Relaxed structures from a DFT study of P on Ge's site next to S on Ge's site in Ge (Fd-3m)

They can include metastable forms and reference structures, such as a clean host or a free molecule. Learned potentials proposed many of the starting structures, and made any amorphous part.

A periodic cell (Ge254PS, charge +1), relaxed in HSE06:
256
Lattice="-11.372 11.372 11.372 11.372 -11.372 11.372 11.372 11.372 -11.372" pbc="T T T"
Ge 8.5 8.527 -8.499
Ge 12.794 7.111 -7.111
Ge 9.948 9.952 -7.104
Ge 7.109 12.791 -7.104
Ge 7.072 7.121 -7.039
Ge 8.535 5.69 -5.681
Ge 14.212 5.687 -5.685
Ge 11.373 8.53 -5.688
Ge 8.547 11.391 -5.684
Ge 5.687 14.217 -5.688
Ge 5.7 8.544 -5.538
Ge 7.072 4.333 -4.251
Ge 12.794 4.26 -4.26
Ge 18.473 4.262 -4.26
Ge 9.955 7.113 -4.258
Ge 15.636 7.104 -4.268
Ge 4.27 12.799 -4.258
P 4.336 7.179 -4.192
Ge 7.154 9.997 -4.222
Ge 2.877 2.877 -2.878
Ge 14.214 8.521 -2.85
Ge 5.678 17.057 -2.85
Ge 14.213 2.835 -2.833
Ge 8.5 2.872 -2.844
Ge 11.373 5.683 -2.842
Ge 17.054 5.683 -2.837
Ge 5.701 5.834 -2.828
Ge 2.99 8.544 -2.828
Ge 8.56 8.548 -2.823
Ge 5.705 11.403 -2.823
Ge 2.84 14.216 -2.842
Ge 2.84 19.898 -2.837
Ge 4.277 4.333 -1.456
Ge 1.489 7.121 -1.456
Ge 7.104 1.43 -1.425
Ge 12.791 1.411 -1.408
Ge 18.48 1.42 -1.416
Ge 9.948 4.267 -1.419
Ge 15.636 4.255 -1.413
Ge 12.797 7.102 -1.423
Ge 7.154 7.15 -1.374
Ge 4.307 9.997 -1.374
Ge 9.975 9.963 -1.409
Ge 1.424 12.791 -1.419
Ge 7.119 12.818 -1.409
Ge 4.259 15.64 -1.423
Ge 1.412 18.48 -1.413
Ge 2.843 0.019 -0.018
Ge 8.527 0.004 -0.001
Ge 14.216 -0.018 0.019
Ge 19.899 -0.002 0.005
Ge 0.006 2.849 -0.002
Ge 11.37 2.84 0.002
Ge 17.057 2.831 0.012
Ge 5.684 2.872 -0.029
Ge 2.847 5.69 0.007
Ge 8.548 5.687 0.019
Ge 14.216 5.682 0.001
Ge 0.029 8.527 -0.028
Ge 5.705 8.548 0.032
Ge 11.38 8.521 0.003
Ge 2.844 11.391 0.019
Ge 8.529 11.372 0.001
Ge -0.003 14.214 0.002
Ge 5.677 14.223 0.003
Ge 2.839 17.059 0.001
Ge -0.013 19.901 0.012
Ge 1.419 -1.409 1.411
Ge 7.107 -1.416 1.421
Ge 18.476 -1.425 1.43
Ge 4.265 1.443 1.403
Ge 9.951 1.418 1.423
Ge 15.637 1.402 1.443
Ge 1.424 4.267 1.424
Ge 7.109 4.267 1.42
Ge 12.794 4.262 1.422
Ge -1.401 7.109 1.403
Ge 4.27 7.113 1.427
Ge 9.963 7.107 1.435
Ge 12.8 9.937 1.417
Ge 1.424 9.952 1.42
Ge 7.119 9.962 1.446
Ge 4.264 12.806 1.435
Ge 9.947 12.79 1.419
Ge 1.419 15.637 1.422
Ge 7.093 15.643 1.417
Ge -1.441 18.481 1.443
Ge 12.793 -1.448 1.452
Ge 2.841 -2.834 2.836
Ge 8.528 -2.845 2.843
Ge -0.002 0.001 2.841
Ge 5.685 0.011 2.831
Ge 11.378 -0.002 2.85
Ge -2.842 2.842 2.841
Ge 2.844 2.844 2.842
Ge 8.53 2.84 2.842
Ge 14.217 2.842 2.844
Ge 0.001 5.688 2.842
Ge 5.686 5.683 2.845
Ge -2.832 8.529 2.831
Ge 2.84 8.53 2.845
Ge 11.356 11.343 2.827
Ge -0.003 11.373 2.842
Ge -2.845 14.221 2.85
Ge 8.5 14.199 2.828
Ge -0.002 17.06 2.844
Ge 5.679 17.062 2.844
Ge 14.249 -2.877 2.877
Ge 17.056 -0.029 2.873
Ge 11.38 5.683 2.851
Ge 8.531 8.521 2.852
Ge 5.677 11.374 2.852
Ge 2.839 14.223 2.851
Ge 7.101 -4.26 4.262
Ge 15.649 -1.457 4.333
Ge 4.264 -1.414 4.255
Ge 9.981 -1.448 4.265
Ge 1.422 1.422 4.263
Ge 7.12 1.411 4.263
Ge 12.796 1.424 4.268
Ge -1.421 4.265 4.263
Ge 4.268 4.26 4.266
Ge 9.951 4.262 4.265
Ge 15.64 4.265 4.261
Ge -4.257 7.108 4.255
Ge 1.417 7.111 4.266
Ge 7.105 7.102 4.268
Ge 12.798 7.106 4.269
Ge 4.259 9.948 4.268
Ge 9.946 9.937 4.271
Ge -1.433 9.963 4.263
Ge 1.419 12.794 4.265
Ge 7.093 12.789 4.271
Ge -1.42 15.64 4.268
Ge 4.262 15.641 4.269
Ge 11.405 -2.878 5.72
Ge 5.682 -2.838 5.684
Ge 2.844 0.001 5.683
Ge 8.547 -0.018 5.687
Ge 14.219 0.007 5.691
Ge 5.695 2.835 5.685
Ge 11.373 2.842 5.688
Ge 0.008 2.851 5.683
Ge -2.842 5.687 5.683
Ge 2.844 5.687 5.684
Ge 8.53 5.682 5.688
Ge 14.216 5.683 5.687
Ge -5.681 8.526 5.684
Ge -0.008 8.538 5.685
Ge 5.678 8.521 5.686
Ge 11.372 8.523 5.691
Ge 8.505 11.348 5.681
Ge -2.862 11.391 5.687
Ge 2.839 11.373 5.688
Ge -5.722 14.249 5.721
Ge -0.002 14.216 5.688
Ge 5.679 14.216 5.691
Ge 9.932 -4.268 7.105
Ge 12.861 -1.457 7.121
Ge 1.425 -1.424 7.102
Ge 7.108 -1.422 7.106
Ge -1.409 1.434 7.107
Ge 4.268 1.42 7.104
Ge 9.971 1.402 7.109
Ge -4.267 4.268 7.102
Ge 1.426 4.269 7.106
Ge 7.115 4.255 7.108
Ge 12.789 4.265 7.112
Ge -1.423 7.111 7.104
Ge 4.261 7.104 7.108
Ge 9.948 7.103 7.111
Ge 15.633 7.108 7.104
Ge 7.093 9.936 7.112
Ge 12.791 9.944 7.112
Ge -4.265 9.951 7.106
Ge 1.412 9.958 7.108
Ge -1.441 12.815 7.109
Ge 4.26 12.792 7.111
Ge 9.913 12.757 7.113
Ge 8.528 -8.529 8.528
Ge 11.405 -5.652 8.494
Ge 8.524 -2.839 8.533
Ge 0.008 0.002 8.521
Ge 5.687 0.001 8.529
Ge 11.401 -0.029 8.528
Ge 2.847 2.844 8.523
Ge 8.54 2.831 8.529
Ge -2.841 2.851 8.521
Ge 0.001 5.69 8.523
Ge 5.691 5.683 8.526
Ge 11.364 5.684 8.539
Ge -2.842 8.53 8.529
Ge 2.84 8.534 8.526
Ge 8.53 8.528 8.531
Ge -5.683 11.367 8.533
Ge -0.013 11.384 8.529
Ge 5.685 11.373 8.531
Ge 12.793 -9.919 9.924
Ge 9.981 -7.107 9.925
Ge 4.268 -1.436 9.937
Ge 9.958 -1.425 9.948
Ge 1.427 1.417 9.937
Ge -1.427 4.271 9.937
Ge 4.269 4.262 9.945
Ge -4.279 7.112 9.937
Ge 1.419 7.112 9.944
Ge 7.108 -4.267 9.951
Ge 7.112 1.42 9.951
Ge 9.939 4.262 9.964
Ge 7.107 7.106 9.952
Ge -7.11 9.951 9.951
Ge -1.423 9.956 9.951
Ge 4.262 9.95 9.952
Ge 9.949 9.951 9.956
Ge 2.838 -0.024 11.349
Ge -0.016 2.827 11.344
Ge -2.868 5.681 11.348
Ge 8.547 -5.685 11.354
Ge 5.687 -2.844 11.373
Ge 8.533 -0.002 11.371
Ge 5.684 2.843 11.372
Ge 2.838 5.681 11.358
Ge 8.51 5.687 11.391
Ge -5.687 8.53 11.373
Ge -0.001 8.527 11.372
Ge 5.689 8.533 11.368
Ge 9.952 -9.949 12.79
Ge 7.12 -7.11 12.783
Ge 4.268 -4.268 12.792
Ge 7.112 -1.421 12.793
Ge 4.269 1.385 12.757
Ge 9.946 1.423 12.795
Ge 1.403 4.247 12.751
Ge 7.081 4.264 12.824
Ge -7.112 7.111 12.792
Ge -1.459 7.112 12.757
Ge 4.261 7.104 12.775
Ge 2.788 2.768 14.14
Ge -0.076 5.632 14.14
Ge 5.695 -5.688 14.208
Ge 2.847 -2.849 14.216
Ge 5.684 0 14.215
Ge 5.651 5.72 14.249
Ge 4.204 4.171 15.543
Ge 1.326 7.048 15.542
Ge 4.269 -1.428 15.635
Ge 1.403 1.379 15.619
Ge 7.08 1.453 15.637
Ge -1.465 4.247 15.619
S 2.499 5.344 16.715
Ge -0.076 2.768 17.004
Ge 2.838 -0.014 17.054
Ge -2.858 5.681 17.054
Ge 1.327 4.17 18.42
Ge 4.261 1.403 18.477
Ge -0.001 0 19.9

A periodic cell (Ge254PS, charge +1), relaxed in r2SCAN:
256
Lattice="-11.352 11.352 11.352 11.352 -11.352 11.352 11.352 11.352 -11.352" pbc="T T T"
Ge 8.486 8.514 -8.485
Ge 12.771 7.1 -7.098
Ge 9.931 9.936 -7.092
Ge 7.096 12.77 -7.092
Ge 7.061 7.108 -7.028
Ge 8.52 5.681 -5.672
Ge 14.187 5.678 -5.674
Ge 11.353 8.515 -5.678
Ge 8.533 11.372 -5.674
Ge 5.676 14.192 -5.678
Ge 5.691 8.53 -5.533
Ge 12.771 4.254 -4.253
Ge 18.44 4.255 -4.252
Ge 9.938 7.101 -4.251
Ge 15.609 7.092 -4.26
Ge 4.262 12.777 -4.251
Ge 7.061 4.324 -4.244
P 4.327 7.166 -4.186
Ge 7.141 9.98 -4.215
Ge 2.871 2.871 -2.871
Ge 14.188 2.831 -2.828
Ge 8.486 2.867 -2.839
Ge 11.353 5.674 -2.837
Ge 17.024 5.674 -2.832
Ge 5.691 5.819 -2.822
Ge 2.98 8.53 -2.822
Ge 8.544 8.534 -2.819
Ge 14.188 8.507 -2.845
Ge 5.694 11.383 -2.819
Ge 2.835 14.192 -2.837
Ge 5.668 17.027 -2.845
Ge 2.835 19.863 -2.832
Ge 4.269 4.324 -1.452
Ge 1.485 7.108 -1.452
Ge 7.091 1.427 -1.422
Ge 12.768 1.409 -1.406
Ge 18.447 1.419 -1.413
Ge 15.609 4.248 -1.41
Ge 9.931 4.261 -1.417
Ge 7.141 7.137 -1.372
Ge 12.774 7.09 -1.42
Ge 9.957 9.945 -1.407
Ge 4.298 9.98 -1.372
Ge 1.421 12.77 -1.417
Ge 7.106 12.796 -1.407
Ge 4.251 15.613 -1.42
Ge 1.409 18.448 -1.41
Ge 2.839 0.019 -0.017
Ge 8.512 0.005 -0.001
Ge 14.191 -0.017 0.019
Ge 19.864 -0.001 0.005
Ge 0.006 2.845 -0.001
Ge 11.35 2.836 0.002
Ge 17.027 2.827 0.012
Ge 5.675 2.867 -0.027
Ge 2.842 5.681 0.007
Ge 8.533 5.678 0.02
Ge 14.191 5.673 0.001
Ge 0.028 8.514 -0.027
Ge 5.694 8.534 0.031
Ge 11.359 8.506 0.003
Ge 2.839 11.372 0.02
Ge 8.514 11.353 0.001
Ge -0.003 14.19 0.002
Ge 5.667 14.199 0.002
Ge 2.834 17.03 0.001
Ge -0.012 19.866 0.012
Ge 1.416 -1.406 1.409
Ge 7.095 -1.413 1.418
Ge 12.77 -1.443 1.449
Ge 18.443 -1.422 1.427
Ge -1.418 1.421 1.416
Ge 4.258 1.441 1.401
Ge 9.934 1.416 1.421
Ge 15.61 1.401 1.441
Ge 1.422 4.261 1.422
Ge 7.096 4.261 1.418
Ge 12.771 4.256 1.42
Ge -1.398 7.097 1.401
Ge 4.262 7.101 1.425
Ge 9.946 7.095 1.433
Ge 1.421 9.936 1.418
Ge 7.106 9.945 1.444
Ge 12.777 9.92 1.415
Ge -1.423 12.773 1.421
Ge 4.256 12.785 1.433
Ge 9.929 12.768 1.416
Ge 1.417 15.61 1.42
Ge 7.081 15.616 1.415
Ge -1.438 18.449 1.441
Ge 2.836 -2.828 2.831
Ge 8.513 -2.839 2.838
Ge -0.002 0.002 2.836
Ge 5.675 0.012 2.826
Ge 11.358 -0.001 2.844
Ge -2.837 2.838 2.836
Ge 2.839 2.84 2.837
Ge 8.515 2.836 2.837
Ge 14.191 2.838 2.839
Ge 0.001 5.679 2.837
Ge 5.676 5.674 2.84
Ge 11.36 5.674 2.847
Ge -2.827 8.514 2.826
Ge 2.835 8.515 2.84
Ge 8.516 8.506 2.846
Ge 11.336 11.324 2.823
Ge -0.003 11.354 2.837
Ge 5.667 11.355 2.846
Ge -2.84 14.197 2.844
Ge 2.835 14.199 2.847
Ge 8.485 14.175 2.823
Ge -0.002 17.031 2.839
Ge 14.223 -2.871 2.871
Ge 17.027 -0.027 2.867
Ge 4.257 -1.41 4.248
Ge -4.249 7.096 4.248
Ge 7.088 -4.252 4.255
Ge 15.621 -1.452 4.324
Ge 9.962 -1.443 4.256
Ge 1.419 1.42 4.256
Ge 7.107 1.409 4.255
Ge 12.774 1.423 4.26
Ge -1.419 4.258 4.256
Ge 4.261 4.254 4.258
Ge 9.933 4.256 4.258
Ge 15.613 4.258 4.254
Ge 1.415 7.1 4.258
Ge 7.093 7.09 4.261
Ge 12.775 7.094 4.262
Ge -1.43 9.946 4.255
Ge 4.251 9.932 4.261
Ge 9.928 9.92 4.264
Ge 1.417 12.772 4.258
Ge 7.081 12.767 4.264
Ge -1.416 15.613 4.26
Ge 4.255 15.614 4.262
Ge 11.384 -2.871 5.71
Ge 5.672 -2.832 5.674
Ge 2.839 0.002 5.673
Ge 8.532 -0.017 5.678
Ge 14.193 0.008 5.68
Ge 0.008 2.847 5.674
Ge 5.685 2.831 5.675
Ge 11.353 2.838 5.678
Ge -2.837 5.678 5.673
Ge 2.839 5.678 5.674
Ge 8.515 5.673 5.678
Ge 14.191 5.674 5.678
Ge -5.671 8.511 5.674
Ge -0.008 8.524 5.675
Ge 5.668 8.507 5.675
Ge 11.352 8.509 5.681
Ge 8.489 11.328 5.671
Ge -2.856 11.371 5.678
Ge 2.834 11.354 5.678
Ge -5.71 14.223 5.71
Ge -0.002 14.192 5.678
Ge 5.669 14.192 5.681
Ge 9.914 -4.259 7.092
Ge 12.837 -1.452 7.108
Ge 1.422 -1.42 7.09
Ge 7.095 -1.418 7.094
Ge -1.406 1.433 7.095
Ge 4.26 1.418 7.092
Ge 9.954 1.401 7.096
Ge 7.103 4.248 7.096
Ge -4.259 4.261 7.09
Ge 1.423 4.262 7.094
Ge 12.767 4.258 7.099
Ge -1.421 7.099 7.092
Ge 4.253 7.092 7.096
Ge 9.931 7.092 7.099
Ge 15.605 7.096 7.092
Ge -4.257 9.934 7.094
Ge 1.409 9.942 7.096
Ge 7.08 9.919 7.1
Ge 12.768 9.927 7.1
Ge 9.894 12.733 7.1
Ge -1.438 12.793 7.096
Ge 4.253 12.77 7.099
Ge 8.513 -8.514 8.513
Ge 11.384 -5.642 8.481
Ge 8.509 -2.834 8.518
Ge 0.008 0.003 8.506
Ge 5.677 0.002 8.514
Ge 11.38 -0.027 8.513
Ge -2.836 2.847 8.506
Ge 2.842 2.84 8.508
Ge 8.525 2.827 8.514
Ge 0 5.681 8.508
Ge 5.681 5.674 8.511
Ge 11.344 5.675 8.524
Ge -2.837 8.516 8.514
Ge 2.835 8.52 8.511
Ge 8.515 8.514 8.516
Ge -5.673 11.348 8.518
Ge -0.012 11.364 8.514
Ge 5.675 11.354 8.516
Ge 12.77 -9.902 9.908
Ge 9.962 -7.095 9.908
Ge 7.095 -4.258 9.934
Ge 4.261 -1.433 9.919
Ge 9.94 -1.422 9.93
Ge 1.425 1.415 9.92
Ge 7.1 1.419 9.933
Ge -1.424 4.264 9.92
Ge 4.261 4.255 9.927
Ge 9.922 4.255 9.946
Ge -4.272 7.1 9.919
Ge 1.416 7.1 9.927
Ge 7.095 7.094 9.934
Ge -7.097 9.934 9.934
Ge -1.42 9.939 9.933
Ge 4.255 9.934 9.934
Ge 9.932 9.934 9.939
Ge 8.532 -5.674 11.335
Ge 2.832 -0.024 11.328
Ge -0.016 2.823 11.324
Ge -2.863 5.671 11.328
Ge 2.833 5.672 11.338
Ge 5.679 8.518 11.348
Ge 5.677 -2.838 11.354
Ge 8.518 -0.001 11.351
Ge 5.674 2.838 11.352
Ge 8.496 5.678 11.371
Ge -5.677 8.516 11.354
Ge -0.001 8.513 11.352
Ge 4.262 1.381 12.733
Ge 1.401 4.24 12.729
Ge -1.458 7.101 12.733
Ge 7.107 -7.097 12.761
Ge 4.26 -4.26 12.77
Ge 7.1 -1.418 12.77
Ge 7.069 4.257 12.801
Ge -7.099 7.099 12.77
Ge 4.254 7.093 12.753
Ge 2.785 2.763 14.114
Ge -0.077 5.624 14.114
Ge 5.685 -5.677 14.183
Ge 2.842 -2.843 14.191
Ge 5.674 0 14.19
Ge -5.683 5.681 14.191
Ge 5.642 5.71 14.223
Ge 4.202 4.16 15.512
Ge 1.321 7.041 15.512
Ge 4.261 -1.425 15.607
Ge 1.401 1.378 15.592
Ge 7.069 1.45 15.608
Ge -1.462 4.24 15.592
S 2.492 5.332 16.683
Ge 2.833 -0.014 17.024
Ge -0.077 2.763 16.976
Ge -2.853 5.672 17.024
Ge 4.253 1.401 18.444
Ge 1.321 4.16 18.393
Ge -0.001 0 19.865
